- HfSnSi2O8 in Imm2: PBEsol mean distance from Hf to its 6 nearest neighbours 2.042 Å
- HfTiGe2O8 in Immm: PBE mean distance from Hf to its 6 nearest neighbours 2.063 Å
- HfGe5N4O6 in Cm: PBEsol mean distance from Hf to its 6 nearest neighbours 2.107 Å, mean distance from Ge to its 6 nearest neighbours 1.980 Å
- HfWO5 in Pm: r²SCAN mean distance from Hf to its 6 nearest neighbours 2.076 Å
- WHf2MoSe8 in Pmm2: PBE+D3(BJ) mean distance from Hf to its 6 nearest neighbours 2.651 Å
- Li2HfO3 in C2/c: PBE mean distance from Hf to its 6 nearest neighbours 2.090 Å
- HfSnGeSiO8 in Imm2: PBEsol mean distance from Hf to its 6 nearest neighbours 2.052 Å
- Pb3Hf2TiO9 in Cm: PBE mean distance from Hf to its 6 nearest neighbours 2.098 Å
- HfZr2SSe5 in Cm: PBE+D3(BJ) mean distance from Hf to its 6 nearest neighbours 2.630 Å, mean distance from Zr to its 6 nearest neighbours 2.673 Å
- HfZrTi2O8 in C222: LDA mean distance from Hf to its 6 nearest neighbours 2.042 Å
- Hf3SiO8 in Immm: PBEsol mean distance from Hf to its 6 nearest neighbours 2.068 Å
- Ti2HfSnS8 in C222: PBE mean distance from Hf to its 6 nearest neighbours 2.519 Å